NaCuCo2F8 [#65]; r²SCAN+U; worst-axis resistivity scaling figure of merit ρ0 × λ 156 ×10⁻¹⁶ Ω m²; current spin polarization 73 %
osmium digermanide [#12]; DFT (r2SCAN); worst-axis resistivity scaling figure of merit ρ0 × λ 424 ×10⁻¹⁶ Ω m²